Simulation summary

HSE12s predicts that wurtzite InSb in P63mc (-1.2% uniaxial strain along [0001]) has a calculated smallest valence-to-conduction band gap at the same k-point of 0.489 eV, a total energy per atom referenced to zero strain of 1.379 meV per atom and a uniaxial tensile stress (negative in compression) of -1.062 GPa. As measured, unstrained InSb (sphalerite, F-43m) has a band gap of 0.17 eV (300 K, direct).

r2SCAN predicts that Ta7CaO9 in #123 has a formation energy of -2.44 eV atom⁻¹.

PET-OMat-S (machine-learned potential) predicts that Ir5Lu2B4 in #69 has a bulk modulus B of 221 GPa.

vdW-DF-C09 gives Pd3Hf2Si4 in #164 (remark: doubtful: it includes the strain energy of another functional's geometry) a formation energy of -0.27 eV atom⁻¹.

PET-OMat-S (machine-learned potential) gives Pd9Mn2Zr in #123 (ε_[100] = +2.4%, uniaxial) a cell volume per atom of 15.6 Å^3/atom.

r2SCAN+rVV10 gives ReNbTa2Se8 in #25 a formation energy of -0.84 eV atom⁻¹.

HSE06 predicts that Ta3Ru3AgAl in Pmm2 has a calculated band gap E_g of 0.00 eV.

PBEsol+D3(BJ) predicts that BiSCl (bismuth thiochloride) in #62 (at the lattice parameters of BiSBr) has a hole eff. mass (directional harmonic avg.) of 0.889 m_0.

HSE06+BSE predicts that SnCaF6 in #225 has a lowest direct exciton binding energy of 3.167 eV, an energy of the first bright exciton of 5.563 eV and a n(589 nm) with excitonic effects of 1.441.

OFR2 gives Al3Ru4Nb in #123 a DOS near E_F (about ±0.2 eV) of 0.538 states/eV per atom.

r2SCAN gives Sn4CoMn3 in #123 a formation energy of 0.16 eV atom⁻¹.

HSE06 gives Pb2CSn in #40 a DOS near E_F (about ±0.2 eV) of 0.270 states/eV per atom.

DD-RSH-CAM gives TaCs3Se4 in #121 (at a pressure of 1.5 GPa) a calculated band gap E_g of 4.26 eV.

PBEsol gives MnAu5Sb in P4/mmm a net magnetization of 0.64 μB per atom.

HSE12s gives BiAlRbH in #160 an electron effective mass m* of 0.09 m_0.

PET-MAD-S 1.6 (machine-learned potential) gives AgLaMgSi2 in #119 a lowest zone-center optical phonon frequency (negative if imaginary) of 85.70 cm^-1.

PBEsol+D3(BJ) gives CaZnOS (calcium zinc oxysulfide) in #186 a cell volume per atom of 16.5 Å^3/atom.

HSE06 gives Sn3PbO8 in Pm a lowest photon energy hν with α ≥ 10 μm⁻¹ of 3.230 eV, a reflectance R at λ = 589 nm of 15.16 %, a refractive index at 589 nm of 2.276, an extinction coefficient κ (λ = 589 nm) of 0.014, a refractive index at 193 nm of 2.126 and an extinction coefficient κ (λ = 193 nm) of 0.611.

DSH gives C10H12P2O4 in #2 a calculated band gap E_g of 6.67 eV.

PET-OMat-S (machine-learned potential) predicts that Zr2Nb2B3 in C2/m has a lowest zone-center optical phonon frequency (negative if imaginary) of 157.9 cm^-1.

PET-OMat-S (machine-learned potential) gives Ni3CoNb4Ge4 in #121 a formation energy of -0.45 eV atom⁻¹.

MACE-MPA-0 (machine-learned potential) gives Sn2ZnBeAs4 in #121 a VRH shear modulus G of 28.32 GPa, a Hill Young's modulus E_H of 74.09 GPa, a C11 of 90.19 GPa, a C12 of 52.46 GPa, a C13 of 51.43 GPa and a C33 of 88.54 GPa.

mBEEF gives Mo3NbTa2 in #166 a cell volume per atom of 16.9 Å^3/atom.

r2SCAN predicts that GaCu2AgTe4 in #121 (-1% equibiaxial strain in (001)) has an ε_⊥ (normal to the (001) plane) of 1.623 %.

optB88-vdW predicts that C6H18BGaO in #14 (remark: doubtful: the cell isn't fully relaxed) has an electron effective mass m* of 0.88 m_0.

HSE06+D3(BJ) predicts that CI3F in #62 (at a pressure of 3 GPa) (remark: doubtful) has a hole eff. mass (directional harmonic avg.) of 0.850 m_0.

r2SCAN gives ilmenite zinc tin trioxide a length of lattice vector a of 5.310 Å, a cell parameter along the c axis of 14.07 Å, a calculated density of 6.727 g/cm3, an average nearest-neighbour interatomic distance of 2.035 Å, a shortest Zn nearest-neighbour distance of 2.032 Å and a maximum distance from Zn to its first-shell neighbors of 2.294 Å. Experiment gives ZnSnO3 (R-3) a = 5.284, c = 14.091 Å (ilmenite, powder X-ray diffraction).

r2SCAN predicts that Al4AgIrSc2 in #38 has a cell volume per atom of 17.5 Å^3/atom.

r2SCAN gives CoMoGe in #186 (at a pressure of 6 GPa) a cell volume per atom of 13.1 Å^3/atom.

PBEsol gives Pd4PtS in C2/m a calculated density of 12.50 g/cm3, an average nearest-neighbour interatomic distance of 2.443 Å, a length of lattice vector a of 8.920 Å, a b lattice parameter of 4.240 Å, a cell parameter along the c axis of 5.369 Å and a conventional-cell β of 121.3 deg.

MS-PBEl predicts that Y4La in #166 has a cell volume per atom of 34.1 Å^3/atom.

r2SCAN+SOC predicts that VGe in #198 has a calculated band gap E_g of 0.00 eV.